Task: estimate the PBEsol result for In3GaN3Sb (space group R3m).
Answer: lowest zone-center optical phonon frequency (negative if imaginary) 37.49 cm^-1

Task: estimate the PBEsol result for Zn2As2O7 (space group C2/c).
Answer: lowest zone-center optical phonon frequency (negative if imaginary) 73.76 cm^-1, mean high-frequency relative permittivity 3.731 and mean long-wavelength refractive index 1.931

Q: What does HSE06 give for CuCdScS3 (space group Cm) (lattice fixed to that of CuCdGaS3)?
A: The lowest zone-center optical phonon frequency (negative if imaginary) is 42.20 cm^-1.

Q: What does PBEsol give for Fe7Pd (space group R-3m)?
A: The lowest zone-center optical phonon frequency (negative if imaginary) is 135.3 cm^-1.

Q: What does r2SCAN+D3(BJ) give for AsCl2Br (space group P1)?
A: The lowest zone-center optical phonon frequency (negative if imaginary) is 45.29 cm^-1.

Q: What does PBEsol give for VRh (space group Cmmm)?
A: The lowest zone-center optical phonon frequency (negative if imaginary) is 140.1 cm^-1.

Q: What does HSE06 give for KRb3Sr4Bi4 (space group I4mm) (+3.6% biaxial strain in the (001) plane)?
A: The lowest zone-center optical phonon frequency (negative if imaginary) is 13.02 cm^-1.

Task: estimate the r²SCAN result for CsLiTeO4 (space group F-43m).
Answer: lowest zone-center optical phonon frequency (negative if imaginary) -97.81 cm^-1, mean high-frequency relative permittivity 2.369, mean long-wavelength refractive index 1.539 and signed birefringence (nε − nω) 0.000

Q: What does HSE06 give for Ga4PNSb2 (space group Amm2)?
A: The lowest zone-center optical phonon frequency (negative if imaginary) is 31.63 cm^-1.

Task: estimate the PBEsol result for AgNi2AlO4 (space group I-42m) (+1.2% biaxial strain in the (110) plane).
Answer: lowest zone-center optical phonon frequency (negative if imaginary) 56.66 cm^-1

Task: estimate the HSE06 result for Al4Ga (space group I4/m) (lattice fixed to that of Al4Si).
Answer: lowest zone-center optical phonon frequency (negative if imaginary) 148.6 cm^-1

Task: estimate the r²SCAN result for Fr2Au6Se3S (space group Cm).
Answer: lowest zone-center optical phonon frequency (negative if imaginary) 13.95 cm^-1

Q: What does HSE06 give for chalcopyrite ZnGeP2 (space group I-42d) (+0.5% (110) biaxial strain)?
A: The lowest zone-center optical phonon frequency (negative if imaginary) is 100.5 cm^-1.

Q: What does SevenNet-l3i5 (machine-learned potential) give for Zn2SnGeBi4 (space group I-4)?
A: The lowest zone-center optical phonon frequency (negative if imaginary) is 17.30 cm^-1.

Q: What does PBEsol give for AgBa2ReO6 (space group Fm-3m) (remark: doubtful: two programs disagree under PBEsol)?
A: The lowest zone-center optical phonon frequency (negative if imaginary) is -186.5 cm^-1.

Q: What does PBEsol give for SrCaF2Br2 (space group P-1)?
A: The lowest zone-center optical phonon frequency (negative if imaginary) is 58.93 cm^-1, the mean high-frequency relative permittivity is 2.793 and the mean long-wavelength refractive index is 1.671.